HfNiP (space group P-6m2), +2.4% biaxial strain in the (0001) plane by PBEsol (remark: without LO-TO splitting) → highest-frequency Γ mode without LO–TO splitting 400 1/cm
MgY$_{3}$C (space group Pm$\bar{3}$m, cubic) by PET-OMAD-S (machine-learned potential) → average volume per atom 23.8 Å3/atom